DFT results

r2SCAN+rVV10 run on Si(001)-(2×1), bare except at the reaction site, reaction CH3* → CH2* + H* (decomposition of an adsorbed fragment; the group's H moves to a surface Si atom that is two bonds from its site, and its C atom bonds to a surface Si atom that is bonded to its site) at the two atoms of one dimer (Si-CH3 and Si-H), 2.36 nm² cell (remark: a bare dimer is flat rather than buckled in some state; a state with two lone dangling bonds may have a lower, spin-polarized form) finished: interatomic distance of the newly created H-Si bond in the reaction product = 1.49 Å, interatomic distance of the newly created C-Si bond in the reaction product = 1.89 Å